A neutral native oxygen interstitial (Oᵢ) in ordered Ba₀.₅Sr₀.₅SeO₃ [R-3] (30-atom cell, from the pure elements) was studied in SOGGA11 (remark: doubtful: it includes the strain energy of another functional's geometry), where its formation energy equals -0.5 eV.

Within r2SCAN, neutral hydrogen at an interstitial site (Hᵢ) in KVS₂O₈ [C2/m] (36-atom cell) is found to have a net spin moment of the cell of 7 μB and a largest spin moment on one atom of 1.935 μB.

an InGaNAs(110) slab [Pmc2₁] (16.4 Å film) was studied in N12 (remark: doubtful: it includes the strain energy of another functional's geometry), where its surface energy equals 0.5 J/m².

A hydrogen atom occupying an oxygen lattice site (H_O) in cubic double perovskite Sr₂AlNbO₆ (1 in 24) was studied in r2SCAN+D3(BJ), where its calculated widest gap near the Fermi level equals 3.527 eV and its calculated gap between filled and empty levels equals 0.000 eV.

Within r2SCAN, In3Ga2Te5 [C2/m] is found to have a lattice constant a of 14.25 Å, a lattice constant b of 4.309 Å and a lattice constant c of 10.60 Å.

Within PBEsol, a sheet of WReSe2S2 (remark: doubtful: the cell and its end members may not have kept one structure) is found to have an energy of mixing from WReS4 and WReSe4 as such sheets of -3.145 meV/atom.

a Ca₄PdIn(001) slab [C2/c] (11.2 Å film) was studied in PBEsol, where its work function equals 2.9 eV.

AgAlSe₂ [P3m1] was studied in r2SCAN, where its lattice constant a equals 3.722 Å and its lattice constant c equals 7.135 Å.

Within r2SCAN, the (001) surface of LaSeO3F [P21/m] (20.1 Å film) is found to have an ionization potential of 5.5 eV.

Within r2SCAN, MgAgF₄ [P2₁/c] is found to have a density of states within about 0.4 eV of the Fermi level of 0.296 states/eV per atom.

Within r2SCAN, a silicon atom occupying a gallium lattice site (Si_Ga) (site 4 of 4) in Sc₂TiGa₉ [P4/mmm] (1 in 18) is found to have a density of states within about 0.4 eV of the Fermi level of 0.400 states/eV per atom.

Within r2SCAN+D3(BJ)-ATM, LaLuGa2O6 [R32] is found to have a formation energy of -2.9 eV per atom.

Within PBEsol, a NbMo₄(100) slab [I4/m] (10.6 Å film) is found to have a surface energy of 3.4 J/m².

Neutral boron at an interstitial site (Bᵢ) in RuRhAl₁₂ [Amm2] (28-atom cell, from the pure elements) was studied in r2SCAN, where its formation energy equals 1.3 eV.

A neutral vacant oxygen site (Va_O) in YAlO₂S [P4mm] (40-atom cell, from the pure elements) was studied in MACE-MPA-0 (machine-learned potential), where its formation energy equals 6.0 eV.

Within r2SCAN, the (11-20) surface of Sn2Ge3SeTe4 [R3m] (8.5 Å film) is found to have a surface energy of 0.2 J/m².